{"formula": "ZnCdSe2", "sg": "Cmmm, No. 65", "xc": "LAK", "E_mix (ref. CdSe and ZnSe, both P42/mnm) [meV atom⁻¹]": 12.05}